Q: What does DFT-r2SCAN give for TiTaC2 [R-3m, rhombohedral] (with the lattice vectors of ZrTaC2)?
A: The D(E) averaged from about 0.2 eV below to about 0.2 eV above EF is 0.330 states/eV per atom and the Fermi-surface average of vF is 6.402 10⁵ m/s.

Q: What does r2SCAN+D3(BJ)+SOC give for NbMo [Cmmm]?
A: The D(E) averaged from about 0.2 eV below to about 0.2 eV above EF is 0.581 states/eV per atom and the Fermi-surface average of vF is 7.911 10⁵ m/s.